## regular near-interface C-C bond in SiO2/polar-face 4H-SiC (model 4), 1.1 Å into the 4H-SiC from interface 1, the Si face, (0001), of 4H-SiC against SiO2, total charge 0, reaction: C-C + H2 → C-H + H-C
r²SCAN results
remark: one path at one site in one model; not checked against measurements
ETS − EIS: 3.30 eV
activation energy of the reverse reaction: 3.53 eV
energy difference between final and initial states, E_f − Ei: -0.23 eV

## three-coordinated Si dangling-bond site (all three neighbours O) near the interface of SiO2 on a Si(001) substrate, interface model 2, 2.6 Å into the amorphous SiO2 from interface 1, total charge 0, reaction: Si• + HF → Si-F + H
r²SCAN results
remark: one path at one site in one model; the released atom ends up bonded, not free; the reactants have a lower arrangement; not checked against measurements
ETS − EIS: 0.25 eV